First-principles data

With r2SCAN-D4//ωB97X-D3(BJ), we obtain for the gas-phase abstraction Al(CH3)2Cl + F → Al(CH2)(CH3)Cl + HF an enthalpy change of the reaction at 298 K of -158.4 kJ mol⁻¹.
With ωB97M-V//ωB97X-D3(BJ), we obtain for the gas-phase formation of TiH3I and HI from TiH2I2 and H2 by protonolysis (remark: this method missed its lab check on transition metals' reaction enthalpies) an enthalpy change of the reaction at 298 K of 172.7 kJ mol⁻¹, a Δ_rG(100 °C, 1 bar) of 164.2 kJ mol⁻¹, a Δ_rG(200 °C, 1 bar) of 161.8 kJ mol⁻¹, a Δ_rG(300 °C, 1 bar) of 159.5 kJ mol⁻¹ and a Δ_rG(400 °C, 1 bar) of 157.2 kJ mol⁻¹.
With ωB97M-V//ωB97X-D3(BJ), we obtain for the protolytic ligand exchange Al(CH3CH(CH3)O)(CH3O)(CH3) + CH3OH → Al(CH3CH(CH3)O)(CH3O)2 + CH4 in the gas phase an enthalpy change of the reaction at 298 K of -127.9 kJ mol⁻¹, a Δ_rG(100 °C, 1 bar) of -115.0 kJ mol⁻¹, a Δ_rG(200 °C, 1 bar) of -110.9 kJ mol⁻¹, a Δ_rG(300 °C, 1 bar) of -106.6 kJ mol⁻¹ and a Δ_rG(400 °C, 1 bar) of -102.1 kJ mol⁻¹.
With PBE0-D3(BJ)//ωB97X-D3(BJ), we obtain for the bimolecular gas-phase abstraction step GeH3 + SnCl4 → GeH3Cl + SnCl3 an enthalpy change of the reaction at 298 K of -65.7 kJ mol⁻¹.
Calculations on the gas-phase ligand exchange CoCp2 + Al(CH3)3 → Co(CH3)Cp + Al(CH3)2Cp with PW6B95-D3(BJ)//ωB97X-D3(BJ) (remark: not checked against measurements) yield an enthalpy change of the reaction at 298 K of 100.6 kJ mol⁻¹.
Calculations on the gas-phase ligand exchange Ti(N(CH3)2)2Cl2 + BH3 → TiH(N(CH3)2)Cl2 + BH2N(CH3)2 with r2SCAN-D4//ωB97X-D3(BJ) (remark: not checked against measurements) yield an enthalpy change of the reaction at 298 K of -33.5 kJ mol⁻¹.
With PBE0-D3(BJ)//ωB97X-D3(BJ), we obtain for the gas-phase protonolysis of Co(acac)2 with CH3OH, forming Co(CH3O)(acac) and enol Hacac (Hacac: acetylacetone (enol), acac: acetylacetonate) (remark: the same calculation in ωB97M-V missed its lab check on transition metals' reaction enthalpies) an enthalpy change of the reaction at 298 K of 116.9 kJ mol⁻¹.
Calculations on the gas-phase protolysis Ti(CH3)2Cp2 + CH3OH → Ti(CH3O)(CH3)Cp2 + CH4 with ωB97M-V//ωB97X-D3(BJ) (remark: this method missed its lab check on transition metals' reaction enthalpies) yield an enthalpy change of the reaction at 298 K of -145.8 kJ mol⁻¹, a Δ_rG(100 °C, 1 bar) of -137.5 kJ mol⁻¹, a Δ_rG(200 °C, 1 bar) of -135.0 kJ mol⁻¹, a Δ_rG(300 °C, 1 bar) of -132.4 kJ mol⁻¹ and a Δ_rG(400 °C, 1 bar) of -129.7 kJ mol⁻¹.
Calculations on the gas-phase reaction HfCpCl3 + Si(NH2)(OSiH3)3 → Hf(NHSi(OSiH3)3)CpCl2 + HCl (second reactant: a molecular model of an amino group on oxide; surface modeled: silicon oxynitride) with PBE0-D3(BJ)//ωB97X-D3(BJ) (remark: not checked against measurements; the new group bends back onto the metal, which a surface may not allow) yield an enthalpy change of the reaction at 298 K of 49.5 kJ mol⁻¹.
With PW6B95-D3(BJ)//ωB97X-D3(BJ), we obtain for the gas-phase ligand-exchange reaction RuCl2(CO)3 + Zn(C2H5)2 → Ru(C2H5)Cl(CO)3 + Zn(C2H5)Cl (remark: not checked against measurements) an enthalpy change of the reaction at 298 K of -110.3 kJ mol⁻¹.
Calculations on the gas-phase silylation WH2Cp2 + SiHCl3 → WH(SiCl3)Cp2 + H2 with ωB97M-V//ωB97X-D3(BJ) (remark: not checked against measurements) yield an enthalpy change of the reaction at 298 K of -73.4 kJ mol⁻¹, a Δ_rG(100 °C, 1 bar) of -52.5 kJ mol⁻¹, a Δ_rG(200 °C, 1 bar) of -46.7 kJ mol⁻¹, a Δ_rG(300 °C, 1 bar) of -41.2 kJ mol⁻¹ and a Δ_rG(400 °C, 1 bar) of -35.9 kJ mol⁻¹.
Calculations on the gas-phase ligand exchange Al(CH3)2Cl + Si(CH3)3(N(CH3)2) → Al(N(CH3)2)(CH3)Cl + Si(CH3)4 with r2SCAN-D4//ωB97X-D3(BJ) (remark: not checked against measurements) yield an enthalpy change of the reaction at 298 K of -39.2 kJ mol⁻¹.